First-principles data

1. tetragonal SrBeI4 (I41/a): r2SCAN+rVV10 m_h* along the heaviest direction 7.62 m_0, separation ΔE between the top valence band and the next lower band at the hole band edge 0.00 eV, minimum interband spacing to the next-higher band over near-edge electron states 0.48 eV, minimum energy spacing between the highest and second-highest valence bands near the band edge 0.00 eV, splitting between the spin-up and spin-down conduction band minima 0.00 eV, magnitude of the exchange splitting of the valence band edge 0.00 eV
2. Li4InI5 (I4/m): r2SCAN+rVV10 m_h* along the heaviest direction 4.20 m_0, separation ΔE between the top valence band and the next lower band at the hole band edge 2.25 eV, minimum interband spacing to the next-higher band over near-edge electron states 0.27 eV, minimum energy spacing between the highest and second-highest valence bands near the band edge 2.08 eV, electron DOS effective mass m*_DOS (limited) 1.16 m_0
3. LiBaBi (P-6m2): r2SCAN+rVV10 m_h* along the heaviest direction 1.37 m_0, separation ΔE between the top valence band and the next lower band at the hole band edge 0.49 eV, minimum interband spacing to the next-higher band over near-edge electron states 1.10 eV, minimum energy spacing between the highest and second-highest valence bands near the band edge 0.00 eV, larger of the average electron and hole effective masses 0.23 m_0, e–h directional contrast 1.7
4. rock-salt CaTe (Fm-3m): r2SCAN m_h* along the heaviest direction 0.611 m_0, separation ΔE between the top valence band and the next lower band at the hole band edge 0.00 eV, complexity factor N_v*K* for electrons 4.2